| Crystal | Space group | Case | Method | Remark | Result | experiment |
|---|---|---|---|---|---|---|
| cubic Rb2HfI6 | - | - | PBE | - | ΔHf -1.34 eV per atom | - |
| vacancy-ordered double perovskite Cs2MoCl6 | Fm-3m | neutral missing Mo atom, 36-atom supercell | r2SCAN | - | near-Fermi-level density of states (DOS, window half-width ≈ 0.4 eV) 0.646 states/eV per atom; spin polarisation in the vicinity of the Fermi level 69.65 %; net spin magnetisation per cell 2 Bohr magnetons; largest local magnetic moment (spin contribution) 0.714 Bohr magnetons | - |
| thortveitite (Sc2Si2O7) | C2/m | (110) surface, 10.3 Å film | LDA | - | calculated minimum direct band gap 4.054 eV | - |
| Ge1 S1 Se1 | P3m1 | - | PBE+D3(BJ) | - | bulk modulus K 41 GPa | - |
| Ga1 In1 O3 | - | thin film exposing the (100) face, roughly 13 angstroms thick, using the ordered phase's crystallographic axes, outermost indium atoms replaced by scandium | PBEsol | - | valence band maximum below the vacuum level 6.45 eV | - |
| monoclinic ZrO2(001) surface | P2_1/c | film 10.4 angstroms in thickness | PBEsol | - | electron affinity 3.50 eV | ZrO2 (phase not stated): electron affinity 2.07 eV |
| beta-Mg2P2O7 | - | Ge replacing P, doped with 25% germanium | PBEsol | - | net spin magnetisation per cell 1 Bohr magnetons; largest local magnetic moment (spin contribution) 0.178 Bohr magnetons | - |
| marcasite-type CrSb2(010) surface | - | film 13.8 angstroms in thickness | PBE | not the ground state | net spin moment 1.02 μ_B/atom | - |
| Co5 Fe2(100) surface | C2/m | film 11.8 angstroms in thickness | MACE-MPA-0 (machine-learned potential) | - | γ_surf 2.64 J/m2 | - |
| Cd1 N8 W2 Zn5 | P1 | - | PET-OMat-S (machine-learned potential) | - | transverse elastic wave velocity in the polycrystal 2.757 km s⁻¹; Debye temperature (elastic) 389.7 K | - |
| rutile VO2(001) surface | P4_2/mnm | film 7.1 angstroms in thickness | WC | - | near-Fermi-level density of states (DOS, window half-width ≈ 0.2 eV) 0.463 states/eV per atom; spin polarisation in the vicinity of the Fermi level 91.44 %; largest local magnetic moment (spin contribution) 0.724 Bohr magnetons | - |
| Ta2AsP | Imm2 | (010) surface, 6.7 Å film | PET-OMat-S (machine-learned potential) | - | γ_surf 2.39 J/m2 | - |
| B4 Y1(100) surface | P4/mbm | film 7.0 angstroms in thickness | LDA | doubtful | near-Fermi-level density of states (DOS, window half-width ≈ 0.2 eV) 0.183 states/eV per atom | - |
| Ge1 Sn1(110) surface | F-43m | 6.6 Å slab, dangling bonds saturated with H | PBE | - | slab thickness between the outermost non-H nuclei 4.293 angstrom; smallest separation between two non-hydrogen atoms 2.659 angstrom | - |
| Mo2 Nb1 O10 V1 | P4mm | - | PBE | doubtful | near-Fermi-level density of states (DOS, window half-width ≈ 0.4 eV) 0.251 states/eV per atom; spin polarisation in the vicinity of the Fermi level -8.55 % | - |
| Al3 Pt2(10-10) surface | P-3m1 | film 10.9 angstroms in thickness | PET-OMAD-S (machine-learned potential) | - | γ_surf 2.05 J/m2 | - |
| Ag3 Pd1 | P-6m2 | - | PBEsol | - | V/N 16.0 Å³ per atom | - |
| Mo1 S6 W2 | - | neutral missing S atom (next to 2 Mo and 1 W) in a sheet, 27-atom supercell | PBE | - | electron affinity 4.74 eV | - |
| Cd2AsP3 | C2 | - | PET-OMat-S+D3(BJ) (machine-learned potential) | - | V/N 22.6 Å³ per atom | - |
| PbS2 | I4/mcm | (100) surface, 6.1 Å film | PBEsol | - | γ_surf 0.41 J/m2 | - |
| WP2 | Cmc21 | - | PBE | - | near-Fermi-level density of states (DOS, window half-width ≈ 0.4 eV) 0.177 states/eV per atom | - |
| In1 S1 | P6_3/mmc | 2D form, 3 layers thick | LDA | - | cleavage energy Ecl 0.18 J/m2 | - |
| Co2 Ga3 Hf3 Zn1 | P-6 | - | LDA | - | near-Fermi-level density of states (DOS, window half-width ≈ 0.4 eV) 0.451 states/eV per atom | - |
| Al10 Mo1 W1 | P312 | In replacing Al (site 5 of 5), 1-in-30 replacement | PBEsol | - | energy of substitution 1.14 eV | - |
| ZrTiO4 | I-4m2 | (100) surface, 3.9 Å film | PBEsol | - | γ_surf 0.66 J/m2 | - |
| HfPtSe2Te2 | - | neutral Te vacancy (next to 1 Hf and 2 Pt) in a sheet, 36-atom cell | PBEsol | - | near-Fermi-level density of states (DOS, window half-width ≈ 0.4 eV) 0.231 states/eV per atom | - |
| Mo1 O8 Ta3 | Cm | - | PBE | - | ΔHf -2.36 eV per atom | - |
| Co1 Ni1 Pt2(110) surface | Pmmm | film 4.4 angstroms in thickness | r2SCAN | - | near-Fermi-level density of states (DOS, window half-width ≈ 0.2 eV) 1.047 states/eV per atom; spin polarisation in the vicinity of the Fermi level -60.20 %; largest local magnetic moment (spin contribution) 2.255 Bohr magnetons | - |
| B1 HfN | - | O replacing N, 1-in-16 replacement | PBE | - | near-Fermi-level density of states (DOS, window half-width ≈ 0.4 eV) 0.301 states/eV per atom | - |
| Mg3 S1 Se2(11-20) surface | P3m1 | film 8.3 angstroms in thickness | MACE-MPA-0+D3(BJ) (machine-learned potential) | - | γ_surf 0.66 J/m2 | - |
| YAg4In | F-43m | - | PBE | doubtful | near-Fermi-level density of states (DOS, window half-width ≈ 0.4 eV) 0.138 states/eV per atom | - |
| Ga2PAs | P3m1 | - | HSE06@PBE | - | calculated band gap 1.62 eV | GaP0.5As0.5 (alloy, F-43m): band gap 2.05 eV |